Simulation summary

compound	space group	theory	result
CdO3Sn	Pnma, No. 62	DFT-r2SCAN	mean Cd Bader volume 13.9 Å^3; mean Sn Bader volume 9.7 Å^3; mean O Bader volume 12.3 Å^3
CaRh6GeAs3	P-6m2	DFT-r2SCAN	mean Ca Bader volume 12.4 Å^3; mean Rh Bader volume 16.2 Å^3; mean Ge Bader volume 11.6 Å^3; mean As Bader volume 16.2 Å^3
Au3Ca2CuGa4	P-4m2, No. 115	DFT-r2SCAN	mean Ca Bader volume 14.3 Å^3; mean Cu Bader volume 17.1 Å^3; mean Au Bader volume 27.4 Å^3; mean Ga Bader volume 17.0 Å^3
AlLaSc2	P4/mmm, No. 123	DFT-r2SCAN	mean La Bader volume 34.7 Å^3; mean Sc Bader volume 16.9 Å^3; mean Al Bader volume 31.3 Å^3
Ra2MgTeO6	Fm-3m	DFT-r2SCAN	mean Ra Bader volume 23.7 Å^3; mean Mg Bader volume 5.1 Å^3; mean Te Bader volume 8.5 Å^3; mean O Bader volume 13.5 Å^3
Sc4AlSnN2	P-6m2	DFT-r2SCAN	mean Sc Bader volume 10.8 Å^3; mean Al Bader volume 29.1 Å^3; mean Sn Bader volume 30.3 Å^3; mean N Bader volume 14.8 Å^3
Ir4MgNb3	P4/mmm, No. 123	DFT-r2SCAN	mean Mg Bader volume 5.0 Å^3; mean Nb Bader volume 12.5 Å^3; mean Ir Bader volume 20.8 Å^3
K4O5Se2V2	C2/m, No. 12	DFT-r2SCAN	mean K Bader volume 21.2 Å^3; mean V Bader volume 8.6 Å^3; mean O Bader volume 19.6 Å^3; mean Se Bader volume 41.9 Å^3